DFT results

r2SCAN+rVV10 gives 1L GaInS3 (α-In2Se3 prototype, bottom→top S-Ga-S-In-S) (the polar form is the one with its fourfold metal below, uniform polarization reversal at fixed lattice, starting with the fourfold metal below and sixfold above, s is the path length over all atoms) (remark: not checked against measurements) an electrostatic potential step at s = 4.26 Å (vacuum above minus below) of 1.37 V.